Simulation summary

With r²SCAN+rVV10//rev-vdW-DF2, we obtain for dissociative loss of Cl from Al(N(CH₃)₂)3Cl* to Al(N(CH₃)₂)3* + Cl* on Al-terminated ZrAl₃(110) of D0₂₃ type (remark: the same calculation in rev-vdW-DF2 missed its lab check) an Ea from the adsorbed reactant of 0.77 eV.